Simulation summary

BaTiN2 (space group I-42d) by DD-r2SCANH -> calculated minimum vertical band gap 3.064 eV